Calculated properties

In2Al2SbAsP2 (Pmm2) (1 + 1 superlattice) was studied in RPBE, where its calculated electronic band gap equals 0.54 eV.
A sheet of CdCl2 (cadmium chloride) (parallel-stacked bilayer with Cl directly above non-interfacial Cl) was studied in LDA, where its bilayer binding energy equals 0.223 J m-2.